Crystal & Symmetry & Case & Method & Volume [Å³ per atom] \\
\hline
AsBrCuGa & I2$_1$2$_1$2$_1$ & -0.75% [100] uniaxial strain & PET-OMAD-S+D3(BJ) (machine-learned potential) & 22.2 \\